First-principles data

According to r2SCAN, Ca1 Ge1 N2 (No. 92) has a volume of 13.5 Å³ per atom.